Computed values

| Crystal | Symmetry | System | Method | Remark | Result |
|---|---|---|---|---|---|
| SiI4 adsorbed on hydroxylated anatase TiO2(001), with 4.7 terminal OH per nm² | - | coverage 0.78 per nm², intact | r²SCAN+rVV10 | not checked against measurements; the real surface's reconstruction is left out | adsorption energy (negative if bound) -0.68 eV |
| clean molybdenum (110) surface | - | inhibitor layer of 3-hexyne (bound by hexyne → C6H9* + ½ H2), cell footprint 1.54 nm² | RPBE//r²SCAN+rVV10 | r2SCAN+rVV10 missed its lab check on layers' densities and losses | saturation coverage (until sites run out or further molecules gain over 2.0 eV less than the first) 2.6 molecules per nm² |
| CaSi2 | R-3m, no. 166 | Ca_Si-V_Si pair | RPBE | not checked against measurements | binding energy (positive if they attract) (Si vacancy and Ca on Si's site) 2.06 eV |
| gas-phase reaction [BH2(NH2)]2 → 2 BH2(NH2) | - | - | r²SCAN-D4//PBE0-D3(BJ) | not checked against measurements | dissociation enthalpy at 298 K 68.8 kJ/mol |
| a-MgSiO3 | - | reaction Si-O + H2O → Si-OH + H-O of one molecule with one Si-O bond, at a typical Si–O–Si linkage of 122°, breaking bond 1.62 Å, target Si bonded to 4 O, leaving O to 2 Si | transition-state theory on r²SCAN+rVV10 | not checked against measurements; a learned potential made the glass; other bonds change too; may be several orders of magnitude too high; the search is unsure in glasses with a metal; the highest of 2 saddles; includes the molecule's move from another atom, where it may react more easily; rough, as the saddle's unstable mode wasn't resolved; the attacked bond doesn't fully break; no tunnelling or back reaction | log10 of the rate constant in s⁻¹ (once the molecule is beside the bond, 25 °C) -15.0 |
| clean copper (111) surface | - | reaction Hf(OiPr)4 → C12H27HfO4* + H* (by C-H scission; Hf(OiPr)4 = tetraisopropoxohafnium) at a full inhibitor layer of butanethiol (bound by BuSH → C4H9S* + ½ H2; 6.1 per nm²), less one molecule per cell,, cell footprint 1.48 nm² | optB88-vdW//r²SCAN+rVV10 | not checked against measurements; an unconfirmed saddle | transition-state energy (relative to the separated reactants) 0.61 eV; activation barrier (from the adsorbed state) 1.87 eV; shift of the transition-state energy by the inhibitor (inhibited less uninhibited surface, each at its best site) 1.30 eV |
| an isolated pair of neutral Ge and Sn atoms | - | lowest electronic state found, head-on collision, by centre-of-mass energy | scalar-relativistic MP2 | not checked against measurements | distance of closest approach (at 1 eV) 1.870 Å; distance of closest approach (at 3 eV) 1.777 Å; distance of closest approach (at 10 eV) 1.597 Å; distance of closest approach (at 30 eV) 1.375 Å; distance of closest approach (at 100 eV) 1.115 Å; distance of closest approach (at 300 eV) 0.890 Å |
| trivalent silicon defect bonded to three oxygen atoms near the SiO2/Si(001) interface in model 2 | - | 2.6 Å into the amorphous SiO2 from interface 1, total charge 0, reaction: Si• + NH3 → Si-NH2 + H | r²SCAN+rVV10 | one path at one site in one model; the released atom ends up bonded, not free; an end point may not be fully relaxed; a higher saddle may be missing; more than one step, with one saddle converged; not checked against measurements | forward barrier 0.55 eV |
| reaction 2 TaCl5(g) + 11 Al(CH3)3(g) → Ta2Al(s) + 10 Al(CH3)2Cl(g) + 13 CH3(g) | - | - | rev-vdW-DF2 | this method missed its lab check, putting depositions too far uphill | electronic reaction energy 18.54 eV; reaction free energy with each gas at 1 bar (200 °C) 10.69 eV; reaction free energy with each gas at 1 bar (300 °C) 9.27 eV; reaction free energy with each gas at 1 bar (400 °C) 7.88 eV |
| gas-phase dissociative ionization e⁻ + CuCl(NMe3) → CuCl + NMe3⁺ + 2 e⁻ | - | - | B2GP-PLYP-D3(BJ)//ωB97X-D3(BJ) | not checked against measurements | thermochemical threshold energy at 0 K 9.73 eV |
| amorphous oxide with a metal composition of In:Ga:Zn = 5:1:3 | - | Zn atom (bonded to 4 O; 2.77 Å from the defect) at interstitial H (charge -1; as H on metal; nearest metals In at 2.0 Å, In at 2.1 Å, In at 2.3 Å, Zn at 2.8 Å and Ga at 3.4 Å) | HSE06 on r²SCAN geometries | such values missed their lab check; a learned potential made the glass; usually not the lowest form at this charge | quadrupole coupling C_Q of ⁶⁷Zn 22.3 MHz |
| surface step CCH2CHC* + O* → CCHCHC* + OH* on the (0001) face of ruthenium | - | - | optB88-vdW//rev-vdW-DF2 | the same calculation in rev-vdW-DF2 missed its lab check | activation barrier from the separately adsorbed reactants 1.66 eV |
| amorphous SiO2 surface bearing 4.1 OH groups per nm² | - | reaction O-SiH(NMe2)2* + H2O → O-SiH(NMe2)(OH)* + HNMe2 (co-reactant's ligand exchange; following O-H* + SiH(NMe2)3 → O-SiH(NMe2)2* + HNMe2; the grafted Si is bonded to one O of the surface), cell cross-section 1.45 nm² parallel to the surface | ωB97M-V//r²SCAN+rVV10 | r2SCAN+rVV10 missed its lab check on barriers; a higher saddle may lie on the way; one patch of a glass that a learned potential made; the by-product is still bonded | reverse barrier (from the adsorbed products) 0.45 eV |
| process HfF4(OH2)(g) + e⁻ → HfF3(OH2)(g) + F⁺(g) + 2e⁻ | - | - | B2GP-PLYP-D3(BJ)//ωB97X-D3(BJ) | not checked against measurements | thermochemical threshold energy at 0 K 24.34 eV |
| aminated monoclinic HfO2(001), with 3.8 bridging NH2 and 3.8 bridging OH per nm² | - | etch step *Hf + *OH + HF(g) → *Hf-F + H2O(g) (HF turning OH into H2O), simulation cell with a 1.06 nm² cross-section parallel to the surface | HSE06-D3(BJ)//r²SCAN+rVV10 | not checked against measurements; other bonds change too; the surface is metastable, as it has a lower form | reaction energy (from the separated reactants to the separated products) -0.25 eV; reaction energy (from the separated reactants to the adsorbed products, before desorption) -0.61 eV; desorption energy of the gaseous product 0.35 eV |
| monoclinic ZrO2 | P21/c | interstitial H next to interstitial O, charge -1, C1 symmetry, local vibrational mode: the 2nd highest of 3, a bend or wag of H across its bond to O | PBEsol at r²SCAN's lattice | - | harmonic wavenumber 961 cm-1 |